Simulation summary

compound  space group  system  method  workfunction [eV]
Al$_{2}$Rh$_{2}$Ca (100) surface  P4/nmm  4.3 Å slab  TASK  2.5
ZnZr$_{2}$Mg$_{2}$  -  film with its surfaces parallel to the (001) planes, thickness t ≈ 10 Å (ordered-cell indices), Hg substitution at the outermost Mg sites  HSE06  3.9
MoAs  P-6m2  (11-20) surface, 6.6 Å film  HSE06  4.7
NiPt$_{2}$ (001) surface  I4/mmm  11.0 Å slab  HSE06  5.6
Pt$_{2}$SrSi (11$\bar{2}$0) surface  P6$_{2}$22  7.2 Å slab  r²SCAN+SOC  3.7
Cu$_{5}$Ta  -  film with its surfaces parallel to the (101) planes, film thickness ca. 10 Å, Miller indices {301} referred to the underlying tetragonal lattice  r²SCAN  4.5
Mo$_{8}$Ta (100) surface  I4/mmm  9.4 Å slab  PBEsol  4.1
CrW (110) surface  Pm$\bar{3}$m  10.6 Å slab  r²SCAN  4.9